Calculated properties

At the r2SCAN on r2SCAN+rVV10 geometries level, a surface Al atom (bonded to 4 O and F, and to O of the adsorbate; 1.7 Å below the adsorbate-free surface's top heavy atom) beside intact adsorbed HCOOH on amorphous Al$_2$O$_3$ with 7.2 F atoms/nm² (coverage 0.90 per nm²) (remark: one small patch, and a learned potential made the glass; the surface is metastable, as it has a lower form) shows a Bader charge of Al (ground state) of 2.53 e and a Bader charge of Al (with the core hole, counting its charge) of 3.00 e.
At the r2SCAN on r2SCAN+rVV10 geometries level, an Al atom (bonded to C and 2 Cl, and to Si of the surface) of intact adsorbed AlMeCl2 on Si(100)-p(2×2) (clean, buckled dimers) (coverage 0.85 per nm²) (remark: at best metastable, as a reacted form is lower) shows a Bader charge of Al (ground state) of 2.16 e, a Bader charge of Al (with the core hole, counting its charge) of 1.44 e and an adsorbate's gain of Bader electrons with the core hole (which overstates the charge transfer) of 1.17.
At the r2SCAN (VASP) level, Al substituting for Ge at the (111) coherent twin boundary in Ge (Fd$\bar{3}$m, No. 227) (charge -1) shows a Bader charge of Al (on the site nearest the fault plane) of 1.8 e, a shortest Al-Ge distance (on the site nearest the fault plane) of 2.452 Å, a displacement of Al off its site (on the site nearest the fault plane) of 0.01 Å, a Bader charge of Al (far from the fault) of 1.8 e, a shortest Al-Ge distance (far from the fault) of 2.451 Å and a displacement of Al off its site (far from the fault) of 0.00 Å.
At the r2SCAN on r2SCAN+rVV10 geometries level, a surface Al atom (bonded to 6 Ni and 3 Al, and to F of the adsorbate; 0.1 Å above the adsorbate-free surface's top heavy atom) beside reacted ClF3 (split into Cl (on Al and Ni) and 3 × F (on Al)) on clean (110) surface of NiAl (coverage 1.08 per nm²) (remark: other products may be lower) shows a Bader charge of Al (ground state) of 1.77 e and a Bader charge of Al (with the core hole, counting its charge) of 0.50 e.
At the r2SCAN level, a vacancy of N next to interstitial H in wurtzite AlN (P63mc) (charge +2, atom: Al with 3 N at 1.83 to 1.84 Å, 2.0 Å from the defect) (remark: the H fills the vacancy) shows a Bader charge of Al (ground state) of 2.36 e and a change in the Bader charge of Al (from the perfect crystal) of -0.04 e.
According to r2SCAN, amorphous W$_{39}$Si$_{23}$N$_{38}$ with one added Al atom (relaxed from the largest voids, mean over sites) (remark: a learned potential made the glass) has a Bader charge of Al (at rest) of 2.25 e, a Bader volume of Al (at rest) of 5.2 Å³, a magnetic moment of Al (at rest) of 0.0 μB and a distance from Al to its nearest atom (at rest) of 1.89 Å.
According to r2SCAN on r2SCAN+rVV10 geometries, an Al atom (bonded to 3 Cl, and to 3 Ru of the surface) of intact adsorbed AlCl3 on adsorbate-free Ru (0001) facet (coverage 0.99 per nm²) (remark: at best metastable, as a reacted form is lower) has a Bader charge of Al (ground state) of 2.19 e, a Bader charge of Al (with the core hole, counting its charge) of 1.64 e and an adsorbate's gain of Bader electrons with the core hole (which overstates the charge transfer) of 1.30.
At the r2SCAN level, the O vacancy (V$_\text{O}$) in rhombohedral LaAlO$_3$ (charge +2) shows a Bader charge of Al (mean over 2 atoms 2.1 Å from the defect's centre) of 2.48 e, a Bader charge of O (mean over 4 atoms 2.5 Å from the defect's centre) of -1.57 e, a Bader charge of O (mean over 4 atoms 2.6 Å from the defect's centre) of -1.56 e, a Bader charge of La (one atom 2.6 Å from the defect's centre) of 2.15 e, a Bader charge of La (mean over 2 atoms 2.8 Å from the defect's centre) of 2.15 e and a Bader charge of La (one atom 2.9 Å from the defect's centre) of 2.15 e.
According to r2SCAN, vacancy-mediated Al diffusion in TiB$_2$ (P6/mmm, No. 191) (on Ti's site, paired with a vacancy of Ti) has a Bader charge of Al (in the lowest state) of 2.43 e, a magnetic moment of Al (in the lowest state) of 0.0 μB, a relaxation volume (in the lowest state) of -2.5 Å³, a shortest Al-B distance (in the lowest state) of 2.32 Å and a shortest Al-Ti distance (in the lowest state) of 3.02 Å.
At the r2SCAN on r2SCAN+rVV10 geometries level, an Al atom (bonded to 2 C and Cl, and to O of the surface) of intact adsorbed AlMe2Cl on dried amorphous SiO2, with strained, exposed Si and 1.4 free OH per nm² (coverage 0.69 per nm²) (remark: one small patch, and a learned potential made the glass; the surface is metastable, as it has a lower form; at best metastable, as a reacted form is lower) shows a Bader charge of Al (ground state) of 2.33 e, a Bader charge of Al (with the core hole, counting its charge) of 2.46 e and an adsorbate's gain of Bader electrons with the core hole (which overstates the charge transfer) of 0.18.
At the r2SCAN level, a vacancy–Al defect pair (V$_\text{O}$–Al$_\text{Ti}$) in anatase TiO$_2$ (I4$_1$/amd, No. 141) (charge +1, atom: Al with 5 O at 1.77 to 1.86 Å, part of the defect) (remark: HSE06 may give another structure) shows a Bader charge of Al (ground state) of 2.50 e.
According to r2SCAN on r2SCAN+rVV10 geometries, a surface Al atom (bonded to 9 Al, and to O of the adsorbate; 0.2 Å above the adsorbate-free surface's top heavy atom) beside the adsorbed product of the step MoO2Cl2 → MoO2Cl* + Cl* on adsorbate-free Al (111) facet (coverage 0.91 per nm²) (remark: not fully relaxed in its magnetic state; the product may have lower forms) has a Bader charge of Al (ground state) of 0.87 e and a Bader charge of Al (with the core hole, counting its charge) of -0.40 e.